formula, system, theory, vertical displacement of SiCl at 111.53 fs [Å], vertical displacement of SiCl at 142.33 fs [Å]
HCl-modified Si(100) (3.4 HCl nm⁻² added to the bare p(2×2) buckled-dimer surface), "recoil ejection of SiCl from the surface, 10.13 eV center-of-mass recoil of SiCl along the outward normal, with its Si atom 1.95 Å below the highest atom and 3 Si-Si bonds to the substrate, cell area 1.18 nm², T = 0 K, one trajectory", r2SCAN molecular dynamics, 3.51, 4.02